DFT results

amorphous SiO2 surface model (OH coverage = 4.1 nm⁻²), band of the bend of CH bonded to two C and Hf (mixed with the C-C stretch of CH bonded to two C and Hf; the 3rd highest in wavenumber of 6 such; 2 modes per cell) at the reacting site after the step O-H* + (O)2Hf(C5H5)(NMe2)* → (O)3Hf(C5H5)* + HNMe2 (earlier: HfCp(NMe2)3 binds at O-H and loses NMe2 as HNMe2, then the grafted group loses NMe2 as HNMe2 to another O-H), lateral cell size 1.5 nm² / r²SCAN+rVV10 (remark: one small patch, and a learned potential made the glass; the product may have lower forms) / weight of the assigned motion in the band: 80 %